Computed values

Compound & System & Functional & Remark & sum of the two in-plane components of the infrared intensity per cell [km/mol] \\
\hline
OH-terminated α-cristobalite SiO$_{2}$(101) with 4.9 single Si-OH groups per nm² & band of the bend of OH bonded to Si (mixed with the Si-O stretch of OH bonded to Si; motion of the slab's own bonds; the lower in wavenumber of 2 such; one mode per cell) at the reacting site before the step O-SiMe3* + [AlMe2(OiPr)]2 → O-Al2Me3(OiPr)2* + SiMe4 (earlier: SiMe3(NMe2) binds at O-H and loses NMe2 as HNMe2), in-plane cell area of 1.6 nm² & DFT-PBEsol & not checked against measurements; rough, from few k-points & 58 \\